Relaxed structures from a DFT study of Ge on Si's site at the 90° Shockley partial in Si (Fd-3m)

They can include metastable forms and reference structures, such as a clean host or a free molecule. Learned potentials proposed many of the starting structures, and made any amorphous part.

The defect in the dipole's cell (GeSi575, charge -2, net moment 1.9 μB), relaxed in r2SCAN:
576
Lattice="18.8433 -18.9121 -0.0004 21.0148 18.9121 -0.0003 0 0 15.3992" pbc="T T T"
Si 23.081 -12.991 0.046
Si 18.67 -12.202 0.042
Si 25.254 -12.156 0.035
Si 11.929 -9.848 0.037
Si 18.633 -9.842 -0.002
Si 14.166 -9.047 0.002
Si 30.723 5.801 0.05
Si 26.257 9.06 0.003
Si 28.495 9.859 0.036
Si 15.163 12.169 0.032
Si 21.752 12.213 0.04
Si 17.337 13.003 0.042
Si 21.007 -16.153 0.105
Si 16.555 -15.35 0.094
Si 16.455 -12.99 0.051
Si 7.477 -6.655 0.055
Si 9.706 -5.786 0.05
Si 9.698 -3.371 0.07
Si 31.77 -2.881 0.123
Si 5.066 -2.75 0.112
Si 35.358 2.758 0.109
Si 8.647 2.895 0.128
Si 30.762 3.394 0.07
Si 4.339 3.568 0.104
Si 32.951 6.668 0.055
Si 23.968 12.999 0.051
Si 17.236 15.355 0.099
Si 23.869 15.358 0.096
Si 19.414 16.162 0.102
Si 37.944 -0.392 0.188
Si 2.481 0.401 0.194
Si 4.736 -0.394 0.26
Si 35.688 0.403 0.252
Si 31.323 -0.601 0.521
Si 9.093 0.617 0.53
Si 29.057 -0.614 1.442
Si 11.363 0.624 1.427
Si 15.748 -0.398 1.688
Si 18.006 0.396 1.749
Si 24.665 0.412 1.696
Si 26.361 -5.917 1.841
Si 26.423 -3.578 1.801
Si 13.149 -3.475 1.823
Si 19.892 -3.538 1.822
Si 28.641 -2.897 1.786
Si 15.446 -2.741 1.816
Si 22.125 -2.728 1.811
Si 22.406 -0.379 1.752
Si 18.292 2.744 1.809
Si 24.966 2.757 1.822
Si 11.778 2.907 1.78
Si 13.994 3.593 1.796
Si 20.525 3.554 1.821
Si 14.054 5.933 1.837
Si 15.29 -9.84 1.932
Si 21.942 -9.841 1.917
Si 28.516 -9.796 1.861
Si 17.52 -9.054 1.918
Si 24.137 -9.032 1.904
Si 30.731 -6.785 1.858
Si 17.552 -6.692 1.874
Si 24.155 -6.687 1.862
Si 13.082 -5.855 1.88
Si 19.782 -5.897 1.864
Si 27.255 3.499 1.854
Si 20.635 5.912 1.862
Si 27.336 5.873 1.886
Si 16.261 6.702 1.859
Si 22.866 6.706 1.874
Si 9.684 6.799 1.857
Si 16.28 9.046 1.902
Si 22.9 9.067 1.917
Si 11.9 9.811 1.861
Si 18.476 9.854 1.914
Si 25.132 9.851 1.931
Si 17.694 -16.143 2.027
Si 19.891 -15.35 2.022
Si 13.092 -13.018 1.986
Si 19.786 -12.994 1.974
Si 15.317 -12.21 1.971
Si 21.982 -12.196 1.964
Si 10.813 -9.024 1.963
Si 10.827 -6.621 1.963
Si 32.911 -5.979 1.963
Si 6.32 -5.885 1.986
Si 32.85 -3.647 2.035
Si 6.247 -3.513 2.024
Si 34.981 -2.756 2.033
Si 8.468 -2.648 2.032
Si 31.966 2.659 2.034
Si 5.437 2.768 2.04
Si 34.184 3.523 2.024
Si 7.566 3.66 2.041
Si 7.506 5.992 1.966
Si 29.596 6.63 1.963
Si 29.61 9.034 1.962
Si 18.437 12.209 1.96
Si 25.108 12.22 1.97
Si 20.636 13.004 1.971
Si 20.53 15.359 2.019
Si 22.729 16.151 2.028
Si 1.41 -0.401 2.112
Si 39.016 0.409 2.108
Si 34.62 -0.408 2.199
Si 5.804 0.419 2.209
Si 8.086 -0.311 2.391
Si 32.338 0.32 2.382
Si 12.381 -0.306 3.421
Si 28.034 0.318 3.43
Si 25.741 -0.387 3.599
Si 14.673 0.403 3.589
Si 29.644 -3.744 3.736
Si 16.548 -3.541 3.747
Si 23.192 -3.523 3.739
Si 18.805 -2.748 3.743
Si 25.414 -2.731 3.718
Si 12.027 -2.647 3.74
Si 19.082 -0.399 3.681
Si 21.33 0.416 3.682
Si 15.003 2.747 3.713
Si 28.393 2.66 3.75
Si 21.609 2.764 3.745
Si 17.225 3.538 3.737
Si 10.774 3.756 3.731
Si 18.634 -9.841 3.848
Si 25.22 -9.821 3.834
Si 20.847 -9.045 3.837
Si 27.417 -9.045 3.788
Si 14.194 -6.67 3.809
Si 20.876 -6.686 3.794
Si 27.417 -6.724 3.77
Si 29.637 -6.049 3.772
Si 16.445 -5.902 3.794
Si 23.089 -5.88 3.782
Si 23.865 3.556 3.751
Si 17.328 5.895 3.779
Si 23.973 5.917 3.795
Si 10.779 6.062 3.769
Si 12.998 6.739 3.767
Si 19.542 6.701 3.792
Si 26.224 6.687 3.813
Si 12.999 9.06 3.788
Si 19.571 9.059 3.834
Si 15.196 9.835 3.832
Si 21.786 9.853 3.847
Si 16.556 -15.35 3.945
Si 16.456 -12.99 3.902
Si 23.082 -12.991 3.896
Si 18.67 -12.202 3.892
Si 25.254 -12.156 3.885
Si 11.928 -9.85 3.886
Si 14.165 -9.049 3.852
Si 7.478 -6.654 3.905
Si 9.706 -5.786 3.9
Si 9.698 -3.371 3.92
Si 30.725 3.38 3.918
Si 30.718 5.796 3.9
Si 32.948 6.663 3.905
Si 26.256 9.064 3.854
Si 28.495 9.86 3.886
Si 15.164 12.169 3.882
Si 21.752 12.213 3.89
Si 17.337 13.003 3.891
Si 23.968 12.999 3.9
Si 17.236 15.355 3.948
Si 23.869 15.358 3.945
Si 21.007 -16.153 3.955
Si 31.771 -2.881 3.973
Si 5.067 -2.75 3.962
Si 37.945 -0.393 4.038
Si 2.481 0.401 4.043
Si 35.361 2.758 3.961
Si 8.647 2.895 3.978
Si 4.339 3.568 3.954
Si 19.414 16.161 3.952
Si 4.737 -0.394 4.109
Si 35.69 0.402 4.102
Si 31.324 -0.6 4.37
Si 9.093 0.617 4.38
Si 29.056 -0.604 5.288
Si 11.363 0.624 5.277
Si 15.748 -0.398 5.538
Si 24.665 0.413 5.546
Si 28.64 -2.889 5.633
Si 22.407 -0.378 5.601
Si 18.006 0.396 5.599
Si 11.778 2.907 5.63
Si 13.993 3.593 5.646
Si 28.516 -9.796 5.711
Si 30.732 -6.785 5.708
Si 17.552 -6.692 5.724
Si 24.156 -6.686 5.712
Si 13.082 -5.855 5.73
Si 19.782 -5.896 5.714
Si 26.362 -5.916 5.69
Si 26.425 -3.576 5.651
Si 13.149 -3.476 5.673
Si 19.892 -3.538 5.672
Si 15.446 -2.742 5.666
Si 22.125 -2.727 5.661
Si 18.291 2.744 5.659
Si 24.971 2.757 5.668
Si 27.271 3.487 5.678
Si 20.523 3.555 5.673
Si 14.054 5.932 5.687
Si 20.635 5.912 5.713
Si 27.339 5.867 5.731
Si 16.261 6.702 5.709
Si 22.866 6.706 5.724
Si 9.684 6.799 5.706
Si 11.9 9.81 5.711
Si 13.09 -13.02 5.836
Si 19.786 -12.994 5.824
Si 15.316 -12.211 5.821
Si 21.982 -12.196 5.814
Si 15.29 -9.841 5.781
Si 21.942 -9.841 5.767
Si 17.52 -9.055 5.768
Si 10.812 -9.025 5.812
Si 24.137 -9.031 5.754
Si 10.827 -6.622 5.813
Si 32.911 -5.979 5.812
Si 6.32 -5.885 5.835
Si 7.506 5.992 5.816
Si 29.595 6.631 5.812
Si 16.28 9.046 5.752
Si 29.61 9.034 5.812
Si 22.9 9.068 5.767
Si 18.476 9.854 5.764
Si 25.131 9.853 5.783
Si 18.437 12.209 5.81
Si 25.107 12.222 5.821
Si 20.636 13.004 5.82
Si 17.695 -16.143 5.877
Si 19.892 -15.35 5.872
Si 32.851 -3.647 5.885
Si 6.247 -3.513 5.874
Si 34.982 -2.756 5.883
Si 8.468 -2.648 5.881
Si 31.956 2.657 5.878
Si 5.438 2.768 5.89
Si 34.177 3.52 5.871
Si 7.566 3.66 5.891
Si 20.531 15.359 5.869
Si 22.729 16.151 5.878
Si 1.411 -0.401 5.962
Si 34.62 -0.408 6.049
Si 39.017 0.409 5.958
Si 5.804 0.419 6.058
Si 8.086 -0.311 6.24
Si 32.338 0.32 6.231
Si 12.38 -0.306 7.271
Si 28.034 0.319 7.281
Si 25.742 -0.385 7.448
Si 14.672 0.404 7.439
Si 19.082 -0.399 7.531
Si 21.331 0.416 7.532
Si 27.417 -9.045 7.638
Si 20.876 -6.686 7.643
Si 27.417 -6.724 7.619
Si 29.637 -6.046 7.621
Si 16.445 -5.902 7.643
Si 23.089 -5.879 7.632
Si 29.643 -3.74 7.583
Si 16.548 -3.541 7.597
Si 23.192 -3.522 7.589
Si 18.805 -2.748 7.593
Si 25.415 -2.73 7.567
Si 12.027 -2.648 7.59
Si 15.002 2.747 7.563
Si 28.392 2.66 7.593
Si 21.612 2.764 7.593
Si 17.224 3.539 7.586
Si 23.87 3.555 7.598
Si 10.774 3.756 7.581
Si 17.328 5.895 7.629
Si 23.974 5.916 7.644
Si 10.779 6.062 7.619
Si 12.998 6.739 7.617
Si 19.541 6.701 7.641
Si 12.999 9.059 7.638
Si 23.082 -12.991 7.746
Si 18.67 -12.202 7.742
Si 25.254 -12.156 7.735
Si 11.927 -9.851 7.736
Si 18.634 -9.841 7.698
Si 25.221 -9.821 7.684
Si 14.164 -9.05 7.702
Si 20.847 -9.045 7.687
Si 14.194 -6.67 7.659
Si 9.706 -5.787 7.75
Si 30.717 5.795 7.749
Si 26.227 6.681 7.66
Si 19.571 9.059 7.684
Si 26.257 9.061 7.702
Si 15.196 9.835 7.681
Si 21.786 9.854 7.696
Si 28.495 9.859 7.736
Si 15.164 12.169 7.732
Si 21.752 12.213 7.74
Si 17.337 13.003 7.741
Si 21.008 -16.153 7.805
Si 16.554 -15.35 7.794
Si 16.455 -12.99 7.751
Si 7.477 -6.655 7.755
Si 9.698 -3.371 7.769
Si 31.772 -2.881 7.822
Si 5.067 -2.75 7.812
Si 35.357 2.757 7.808
Si 8.647 2.895 7.828
Si 30.724 3.379 7.767
Si 4.34 3.568 7.804
Si 32.947 6.663 7.754
Si 23.968 13.001 7.75
Si 17.237 15.355 7.798
Si 23.869 15.359 7.795
Si 19.414 16.162 7.802
Si 37.945 -0.392 7.888
Si 2.482 0.401 7.893
Si 4.737 -0.394 7.959
Si 35.69 0.402 7.951
Si 31.324 -0.602 8.219
Si 9.093 0.617 8.23
Si 29.057 -0.604 9.138
Si 11.363 0.624 9.127
Si 15.748 -0.398 9.387
Si 18.005 0.396 9.448
Si 24.665 0.413 9.395
Si 26.362 -5.916 9.54
Si 26.425 -3.576 9.5
Si 13.149 -3.476 9.523
Si 19.892 -3.539 9.522
Si 28.641 -2.889 9.482
Si 15.446 -2.741 9.515
Si 22.125 -2.727 9.51
Si 22.407 -0.379 9.451
Si 18.29 2.744 9.508
Si 24.972 2.757 9.517
Si 11.778 2.907 9.48
Si 27.27 3.487 9.522
Si 13.993 3.593 9.496
Si 20.523 3.555 9.52
Si 14.054 5.932 9.537
Si 15.289 -9.841 9.631
Si 21.942 -9.841 9.617
Si 28.516 -9.796 9.561
Si 17.52 -9.055 9.618
Si 24.137 -9.031 9.604
Si 30.731 -6.785 9.556
Si 17.552 -6.692 9.573
Si 24.155 -6.686 9.562
Si 13.082 -5.855 9.579
Si 19.782 -5.897 9.563
Si 20.635 5.913 9.561
Si 27.338 5.867 9.581
Si 16.261 6.702 9.559
Si 22.866 6.706 9.573
Si 9.684 6.799 9.556
Si 16.279 9.046 9.602
Si 22.899 9.068 9.616
Si 11.9 9.81 9.56
Si 18.476 9.854 9.614
Si 25.131 9.853 9.63
Si 17.695 -16.143 9.726
Si 19.892 -15.35 9.721
Si 13.09 -13.02 9.685
Si 19.786 -12.994 9.673
Si 15.316 -12.212 9.67
Si 21.982 -12.196 9.664
Si 10.812 -9.025 9.662
Si 10.827 -6.621 9.663
Si 32.911 -5.979 9.662
Si 6.32 -5.885 9.685
Si 32.851 -3.648 9.735
Si 6.247 -3.513 9.724
Si 34.982 -2.757 9.733
Si 8.468 -2.648 9.731
Si 31.955 2.657 9.728
Si 5.438 2.768 9.74
Si 34.176 3.52 9.72
Si 7.566 3.66 9.74
Si 7.506 5.992 9.666
Si 29.595 6.63 9.662
Si 29.61 9.034 9.662
Si 18.437 12.209 9.66
Si 25.107 12.222 9.669
Si 20.636 13.004 9.67
Si 20.531 15.359 9.719
Si 22.729 16.151 9.728
Si 1.41 -0.401 9.812
Si 39.016 0.409 9.808
Si 34.62 -0.408 9.899
Si 5.804 0.42 9.908
Si 8.086 -0.311 10.09
Si 32.338 0.319 10.081
Si 12.381 -0.306 11.121
Si 28.034 0.317 11.129
Si 25.741 -0.387 11.297
Si 14.673 0.404 11.289
Si 29.643 -3.744 11.43
Si 16.547 -3.541 11.446
Si 23.192 -3.523 11.439
Si 18.804 -2.748 11.442
Si 25.414 -2.731 11.417
Si 12.027 -2.647 11.44
Si 19.081 -0.399 11.38
Si 21.329 0.416 11.381
Si 15.003 2.747 11.413
Si 28.393 2.66 11.436
Si 21.608 2.764 11.441
Si 17.225 3.538 11.436
Si 23.865 3.556 11.444
Si 10.774 3.756 11.431
Si 18.633 -9.842 11.548
Si 25.22 -9.821 11.533
Si 20.847 -9.045 11.536
Si 27.417 -9.046 11.488
Si 14.194 -6.67 11.509
Si 20.875 -6.686 11.493
Si 27.416 -6.725 11.469
Si 29.637 -6.049 11.469
Si 16.445 -5.902 11.493
Si 23.088 -5.88 11.482
Si 17.328 5.895 11.479
Si 23.973 5.917 11.493
Si 10.779 6.062 11.469
Si 12.998 6.739 11.466
Si 19.542 6.701 11.491
Si 26.224 6.687 11.507
Si 12.998 9.06 11.487
Si 19.571 9.059 11.534
Si 26.256 9.064 11.55
Si 15.196 9.835 11.531
Si 21.786 9.854 11.546
Si 16.556 -15.35 11.642
Si 16.455 -12.99 11.601
Si 23.082 -12.991 11.595
Si 18.67 -12.202 11.592
Si 25.254 -12.156 11.585
Si 11.927 -9.851 11.586
Si 14.164 -9.049 11.551
Si 7.477 -6.655 11.605
Si 9.706 -5.786 11.6
Si 9.698 -3.37 11.619
Si 30.724 3.38 11.618
Si 30.717 5.795 11.598
Si 32.947 6.663 11.604
Si 28.495 9.86 11.586
Si 15.163 12.169 11.582
Si 21.752 12.213 11.589
Si 17.337 13.003 11.591
Si 23.968 12.999 11.6
Si 17.236 15.355 11.648
Si 23.869 15.358 11.645
Si 21.007 -16.153 11.655
Si 31.771 -2.882 11.672
Si 5.067 -2.75 11.661
Si 37.944 -0.392 11.738
Si 2.481 0.401 11.743
Si 35.36 2.758 11.655
Si 8.647 2.896 11.678
Si 4.34 3.568 11.654
Si 19.414 16.162 11.652
Si 4.737 -0.394 11.809
Si 35.689 0.402 11.801
Si 31.324 -0.602 12.068
Si 9.093 0.617 12.08
Si 29.056 -0.615 12.982
Si 11.363 0.624 12.976
Si 15.748 -0.398 13.238
Si 24.664 0.412 13.244
Si 26.422 -3.579 13.35
Si 28.639 -2.898 13.33
Si 22.406 -0.378 13.3
Si 18.006 0.396 13.298
Si 11.778 2.907 13.329
Si 27.254 3.499 13.346
Si 13.994 3.593 13.346
Si 28.516 -9.796 13.41
Si 30.731 -6.785 13.406
Si 17.552 -6.692 13.423
Si 24.154 -6.688 13.412
Si 13.082 -5.855 13.429
Si 19.782 -5.897 13.413
Si 26.36 -5.918 13.39
Si 13.149 -3.476 13.373
Si 19.891 -3.538 13.371
Si 15.445 -2.742 13.365
Si 22.124 -2.728 13.36
Si 18.292 2.744 13.358
Si 24.965 2.757 13.363
Si 20.525 3.554 13.371
Si 14.054 5.933 13.386
Si 20.635 5.912 13.412
Si 27.336 5.872 13.426
Si 16.261 6.702 13.409
Si 22.866 6.706 13.423
Si 9.684 6.799 13.406
Si 11.9 9.811 13.41
Si 13.091 -13.018 13.534
Si 19.785 -12.994 13.523
Si 15.317 -12.21 13.52
Si 21.982 -12.197 13.514
Si 15.29 -9.84 13.481
Si 21.941 -9.842 13.466
Si 17.52 -9.054 13.468
Si 10.812 -9.025 13.512
Si 24.137 -9.033 13.454
Si 10.827 -6.621 13.512
Si 32.911 -5.979 13.512
Si 6.32 -5.885 13.535
Si 7.506 5.992 13.516
Si 29.596 6.629 13.511
Si 16.28 9.046 13.452
Si 29.61 9.033 13.512
Si 22.9 9.067 13.466
Si 18.476 9.854 13.464
Si 25.131 9.851 13.481
Si 18.437 12.209 13.51
Si 25.108 12.221 13.52
Si 20.636 13.004 13.52
Si 17.694 -16.143 13.576
Si 19.891 -15.35 13.571
Si 32.85 -3.647 13.585
Si 6.247 -3.513 13.574
Si 34.981 -2.756 13.583
Si 8.468 -2.648 13.581
Si 31.965 2.658 13.574
Si 5.437 2.767 13.589
Si 34.183 3.522 13.567
Si 7.566 3.66 13.59
Si 20.53 15.359 13.569
Si 22.729 16.151 13.578
Si 1.41 -0.401 13.662
Si 34.618 -0.407 13.749
Si 39.016 0.409 13.658
Si 5.804 0.419 13.758
Si 8.085 -0.31 13.94
Si 32.336 0.319 13.931
Si 12.38 -0.306 14.971
Si 28.031 0.279 14.977
Si 25.736 -0.392 15.147
Si 14.672 0.404 15.138
Si 19.082 -0.399 15.23
Si 21.331 0.415 15.231
Si 27.417 -9.046 15.338
Si 20.874 -6.687 15.343
Si 27.417 -6.725 15.319
Si 29.637 -6.048 15.32
Si 16.446 -5.901 15.343
Si 23.088 -5.881 15.332
Si 29.642 -3.743 15.283
Si 16.548 -3.54 15.296
Si 23.19 -3.524 15.289
Si 18.805 -2.748 15.293
Si 25.411 -2.735 15.267
Si 12.026 -2.647 15.29
Si 15.003 2.747 15.263
Ge 28.398 2.659 15.294
Si 21.613 2.764 15.292
Si 17.225 3.538 15.286
Si 23.87 3.556 15.298
Si 10.774 3.756 15.28
Si 17.328 5.895 15.329
Si 23.973 5.916 15.344
Si 10.779 6.062 15.319
Si 12.998 6.739 15.316
Si 19.542 6.701 15.341
Si 12.999 9.06 15.337
Si 25.22 -9.822 15.383
Si 20.847 -9.046 15.386
Si 14.195 -6.668 15.359
Si 26.226 6.68 15.36
Si 19.571 9.059 15.383
Si 15.196 9.835 15.381
Si 21.786 9.853 15.396
